[DFT (LDA)] AgPd₅ in C2/m, (001) biaxial strain, ε = -2%: V/N = 14.1 Å³ per atom
[SevenNet-l3i5+D3(BJ) (machine-learned potential)] HgPtF₆ in R3̄, constrained to the NiHgF₆ lattice: bulk modulus = 62 GPa
[DFT (r2SCAN)] Rh₁₂ZrHfSc₂ in I4/mmm: formation energy = -0.71 eV per atom
[r2SCAN+rVV10] Zn₂PbSrO₂S₂ in P3m1, uniaxial [112̄0] strain of +1.2%: strong optical absorption onset E_onset at 10 μm⁻¹ = 3.380 eV, reflectivity at 589 nm = 19.41 %, refractive index at 589 nm = 2.575, optical constant k at λ = 589 nm = 0.000, refractive index at 193 nm = 2.287, optical constant k at λ = 193 nm = 1.359
[SevenNet-l3i5 (machine-learned potential)] gamma′-Co₄N, +2.25% (001) biaxial strain, out-of-plane dimension fixed: elastic strain energy = 13.97 meV/atom, average in-plane stress (tensile positive) = 9.325 GPa
[DFT-PBEsol] AlOsO₄ in P2₁/c (remark: doubtful): formation energy = -1.87 eV per atom
[HSE06+D3] CHN₅O₃ in Cc, uniaxial ε_[001] = -2.4%, ε_⊥ = 0: calculated band gap E_g = 4.81 eV
[mBJ] CaC₂ in I4/mmm, (001) biaxial strain, ε = +1.5%: effective mass of electrons = 0.50 m₀
[optB88-vdW] Sc₄InN₅ in I4/m, (001) biaxial strain, ε = +0.75%: calculated band gap E_g = 1.02 eV
[hybrid DFT (HSE06)] RuCoPbO6 in P-31c: largest atomic spin magnetic moment = 1.252 μB
[optB88-vdW] WTa₂Hf₃N₆ in P3m1: electronic density of states near the Fermi level (within about 0.4 eV) = 0.322 states/eV per atom
[DFT (r2SCAN)] Al₂In₂ScN₅ in R3m: effective mass of electrons = 0.24 m₀
[SCAN+rVV10] SnCsS₃ in P1̄ (remark: doubtful: it includes the strain energy of another functional's geometry): formation energy = -0.89 eV per atom
[DFT (r2SCAN)] Al4Ni3Ag in P-4m2: lattice parameter a = 3.693 Å, cell parameter along the c axis = 7.751 Å, density ρ = 6.157 g/cm³, mean distance to the closest neighbouring atom = 2.514 Å, distance from nickel to the closest atom in its first coordination shell = 2.498 Å, first-shell Ni bond distance (max.) = 2.866 Å
[DFT (LDA)] 1T-TiSe₂, uniaxial [11̄00] strain of +1.5%: electronic density of states near the Fermi level (within about 0.2 eV) = 0.343 states/eV per atom, Fermi velocity averaged over the Fermi surface = 3.477 10⁵ m/s
[DFT-PBEsol] ZnHgBe₂SeTe₃ in Pmm2: formation energy = -0.33 eV per atom
[DFT-PBEsol] CoMg₅S₆ in C2/m: magnetic moment per atom = 0.24 μ_B/atom
[DFT (r2SCAN)] Sc3Ti5N8 in R-3m, +1% uniaxial strain along [1-100]: electronic density of states near the Fermi level (within about 0.4 eV) = 0.356 states/eV per atom, elastic strain energy = 1.317 meV/atom, uniaxial tensile stress (negative in compression) = 4.407 GPa
[DFT (r2SCAN)] AuAgBa₄O₆ in Cmcm, under 15 GPa pressure: m_h* (harmonic average over directions) = 0.645 m₀
[hybrid DFT (HSE06)] NaKFrSb in P3̄m1: bulk modulus = 9 GPa
[PET-MAD-S 1.6 (machine-learned potential)] BaAlInPo4 in P4222: V/N = 39.6 Å³ per atom
[SevenNet-l3i5 (machine-learned potential)] Sb₃Ga₂N₅ in I4̄m2 (remark: without LO-TO splitting): highest-frequency Γ mode without LO–TO splitting = 610 cm⁻¹
[vdW-DF-C09] Bi₂CdS₄ in R3̄m: effective mass of electrons = 0.22 m₀
[PET-OMat-S (machine-learned potential)] Ta₅Mo₃ in P4/mmm: bulk modulus = 212 GPa